Crystal, Symmetry, Case, Functional, Remark, Result
cubic V8O7, Fm-3m, spin polarisation off, r²SCAN, -, formation energy -1.75 eV/atom
PbLa7GaAl7O24, P1, (001) surface, r²SCAN, may be polar, surface energy 1.63 J/m2